Calculated properties

| Formula | Symmetry | Theory | NN Pt–Pt separation [Å] | Minimum Sr–Pt interatomic distance [Å] | Minimum Y–Pt interatomic distance [Å] |
|---|---|---|---|---|---|
| SrYPt$_{4}$ | F$\bar{4}$3m, no. 216 | DFT-r2SCAN | 2.73 | 3.20 | 3.20 |